Relaxed structures from a DFT study of Ag on Ge's site in Ge (Fd-3m); at the measured lattice

They can include metastable forms, forms that only their symmetry keeps from distorting, and reference structures, such as a clean host or a free molecule. Many lattices were held, and may come from another functional. Learned potentials proposed many of the starting structures, and made any amorphous part.

A supercell with the defect (1 Ag and 215 Ge atoms, charge +1), relaxed in r2SCAN:
216
Lattice="-16.9712 0.0001 0 -0.0001 16.9732 0 0 0 -16.9735" pbc="T T T"
Ge -16.268 0.715 -16.267
Ge -10.603 0.711 -16.265
Ge -4.951 0.709 -16.263
Ge -13.447 3.544 -16.264
Ge -7.791 3.524 -16.262
Ge -2.131 3.541 -16.256
Ge -4.984 6.331 -16.253
Ge -16.294 6.387 -16.252
Ge -10.605 6.363 -16.263
Ge -13.43 9.197 -16.269
Ge -7.774 9.184 -16.256
Ge -10.6 12.019 -16.268
Ge -4.93 11.993 -16.252
Ge -16.215 12.072 -16.308
Ge -7.771 14.841 -16.264
Ge -13.407 14.88 -16.268
Ge -2.117 14.857 -16.269
Ge -2.127 9.191 -16.248
Ge -12.027 2.122 -14.855
Ge -0.711 2.126 -14.852
Ge -14.863 4.962 -14.855
Ge -14.876 10.598 -14.87
Ge -9.189 10.604 -14.852
Ge -12.023 13.433 -14.862
Ge -6.353 13.424 -14.855
Ge -0.718 13.41 -14.871
Ge -14.854 16.264 -14.862
Ge -9.192 16.261 -14.855
Ge -6.373 2.115 -14.846
Ge -9.199 4.942 -14.846
Ge -3.549 4.942 -14.838
Ge -12.02 7.775 -14.848
Ge -6.373 7.766 -14.837
Ge -0.773 7.753 -14.821
Ge -3.565 10.542 -14.82
Ge -3.54 16.267 -14.848
Ge -16.292 9.18 -13.453
Ge -2.136 11.994 -13.453
Ge -13.439 0.709 -13.439
Ge -7.782 0.698 -13.434
Ge -2.124 0.709 -13.436
Ge -16.274 3.543 -13.437
Ge -10.617 3.532 -13.435
Ge -4.958 3.524 -13.429
Ge -2.135 6.33 -13.401
Ge -13.446 6.368 -13.439
Ge -7.791 6.356 -13.429
Ge -10.605 9.191 -13.436
Ge -4.986 9.179 -13.4
Ge -13.446 12.028 -13.447
Ge -7.772 12.013 -13.436
Ge -16.259 14.841 -13.447
Ge -10.605 14.849 -13.439
Ge -4.947 14.841 -13.439
Ge -14.856 2.126 -12.031
Ge -9.196 2.118 -12.022
Ge -3.542 2.115 -12.015
Ge -6.369 4.945 -12.018
Ge -0.717 4.931 -12.003
Ge -12.03 4.95 -12.023
Ge -14.863 7.781 -12.031
Ge -9.199 7.773 -12.015
Ge -3.55 7.766 -12.013
Ge -12.028 10.598 -12.032
Ge -6.385 10.598 -12.002
Ge -0.715 10.601 -12.026
Ge -14.859 13.428 -12.025
Ge -9.189 13.431 -12.031
Ge -3.534 13.424 -12.031
Ge -12.023 16.265 -12.031
Ge -6.364 16.257 -12.023
Ge -0.717 16.259 -12.032
Ge -16.261 0.707 -10.616
Ge -10.608 0.706 -10.609
Ge -4.953 0.698 -10.605
Ge -13.44 3.536 -10.609
Ge -7.782 3.532 -10.604
Ge -2.125 3.523 -10.596
Ge -16.274 6.363 -10.613
Ge -10.616 6.362 -10.605
Ge -4.958 6.356 -10.595
Ge -13.445 9.192 -10.614
Ge -7.792 9.19 -10.596
Ge -2.131 9.184 -10.612
Ge -16.274 12.014 -10.61
Ge -10.607 12.026 -10.616
Ge -4.953 12.013 -10.613
Ge -7.778 14.847 -10.609
Ge -2.124 14.842 -10.614
Ge -13.433 14.854 -10.616
Ge -12.023 2.124 -9.196
Ge -6.365 2.119 -9.19
Ge -0.713 2.119 -9.192
Ge -3.542 4.941 -9.188
Ge -14.856 4.956 -9.197
Ge -9.196 4.95 -9.191
Ge -12.025 7.782 -9.194
Ge -6.374 7.773 -9.188
Ge -0.711 7.779 -9.197
Ge -14.848 10.611 -9.198
Ge -9.195 10.602 -9.192
Ge -3.536 10.604 -9.197
Ge -12.015 13.44 -9.206
Ge -6.359 13.431 -9.197
Ge -0.705 13.439 -9.198
Ge -14.847 16.272 -9.206
Ge -9.19 16.264 -9.196
Ge -3.533 16.262 -9.194
Ge -13.433 0.711 -7.782
Ge -7.778 0.706 -7.778
Ge -2.122 0.713 -7.783
Ge -16.261 3.543 -7.778
Ge -10.608 3.537 -7.778
Ge -4.953 3.532 -7.769
Ge -13.438 6.365 -7.781
Ge -7.782 6.362 -7.769
Ge -2.124 6.362 -7.782
Ge -16.267 9.195 -7.787
Ge -10.601 9.193 -7.784
Ge -4.952 9.191 -7.782
Ge -13.427 12.027 -7.792
Ge -7.772 12.025 -7.778
Ge -2.121 12.02 -7.788
Ge -4.949 14.849 -7.781
Ge -16.261 14.86 -7.792
Ge -10.603 14.854 -7.782
Ge -14.847 2.133 -6.369
Ge -9.19 2.124 -6.362
Ge -3.533 2.123 -6.359
Ge -12.022 4.958 -6.363
Ge -6.364 4.951 -6.355
Ge -0.717 4.96 -6.358
Ge -14.853 7.789 -6.365
Ge -9.192 7.782 -6.359
Ge -3.541 7.774 -6.37
Ge -12.003 10.618 -6.383
Ge -6.355 10.598 -6.358
Ge -0.7 10.616 -6.37
Ge -9.181 13.44 -6.369
Ge -3.526 13.434 -6.365
Ge -14.837 13.451 -6.385
Ge -12.014 16.273 -6.371
Ge -6.357 16.265 -6.363
Ge -0.698 16.284 -6.383
Ge -16.261 0.719 -4.957
Ge -10.603 0.711 -4.951
Ge -13.434 3.545 -4.951
Ge -13.401 9.194 -4.985
Ge -2.119 9.196 -4.961
Ge -16.248 12.039 -4.974
Ge -10.595 12.026 -4.957
Ge -13.428 14.859 -4.957
Ge -7.77 14.854 -4.951
Ge -2.121 14.885 -4.985
Ge -4.949 0.71 -4.946
Ge -7.777 3.537 -4.944
Ge -2.123 3.544 -4.938
Ge -16.26 6.376 -4.941
Ge -10.604 6.366 -4.946
Ge -4.947 6.368 -4.939
Ge -7.771 9.192 -4.938
Ge -4.939 12.028 -4.941
Ge -14.807 10.627 -3.582
Ge -0.69 13.478 -3.579
Ge -12.016 2.133 -3.538
Ge -6.357 2.126 -3.529
Ge -0.705 2.126 -3.537
Ge -14.859 4.955 -3.527
Ge -9.188 4.957 -3.529
Ge -3.533 4.962 -3.522
Ge -12.023 7.789 -3.532
Ge -6.354 7.782 -3.522
Ge -0.717 7.802 -3.511
Ge -9.189 10.611 -3.537
Ge -3.515 10.598 -3.514
Ge -12.003 13.449 -3.547
Ge -6.36 13.428 -3.526
Ge -14.838 16.284 -3.547
Ge -9.181 16.271 -3.538
Ge -3.526 16.264 -3.532
Ge -16.211 9.251 -2.184
Ge -2.068 12.072 -2.183
Ge -13.428 0.719 -2.124
Ge -7.771 0.707 -2.124
Ge -2.12 0.714 -2.118
Ge -16.274 3.539 -2.112
Ge -10.608 3.544 -2.124
Ge -4.95 3.543 -2.111
Ge -13.447 6.377 -2.125
Ge -7.772 6.364 -2.111
Ge -2.134 6.386 -2.091
Ge -10.6 9.195 -2.118
Ge -4.93 9.181 -2.092
Ge -13.416 12.038 -2.137
Ge -7.776 12.013 -2.112
Ge -4.938 14.84 -2.124
Ge -16.249 14.871 -2.137
Ge -10.595 14.859 -2.125
Ge -14.849 2.126 -0.71
Ge -9.195 2.119 -0.701
Ge -3.535 2.125 -0.703
Ge -6.383 4.932 -0.697
Ge -12.029 4.96 -0.698
Ge -0.714 4.956 -0.699
Ge -14.882 7.809 -0.7
Ge -9.189 7.78 -0.703
Ge -12.019 10.615 -0.714
Ge -6.359 10.601 -0.699
Ag -0.728 10.587 -0.69
Ge -9.189 13.439 -0.71
Ge -3.508 13.405 -0.699
Ge -14.816 13.471 -0.723
Ge -12.006 16.282 -0.716
Ge -6.355 16.259 -0.697
Ge -0.7 16.268 -0.714
Ge -3.558 7.758 -0.639
